Computed values

YAl3N4 (Cm), Hf on Al's site, an ordered alloy, on the 2a site with 4 N neighbours at a mean 1.95 Å; DFT-HSE06; distance from the Hf atom to its nearest neighbour, N (charge +1): 2.01 Å; displacement of the Hf atom from the lattice site (charge +1): 0.16 Å; distance from the Hf atom to its nearest neighbour, N (charge 0): 2.05 Å; displacement of the Hf atom from the lattice site (charge 0): 0.17 Å
monoclinic Al₇GaN₈ (Cm, No. 8), Hf_Al center, chemically ordered alloy, 4b site, 4 N neighbors, mean bond length 1.89 Å; DFT-HSE06; distance from the Hf atom to its nearest neighbour, N (charge +1): 2.02 Å; displacement of the Hf atom from the lattice site (charge +1): 0.06 Å; distance from the Hf atom to its nearest neighbour, N (charge 0): 2.03 Å; displacement of the Hf atom from the lattice site (charge 0): 0.16 Å; distance from the Hf atom to its nearest neighbour, N (charge -2): 2.01 Å; displacement of the Hf atom from the lattice site (charge -2): 0.40 Å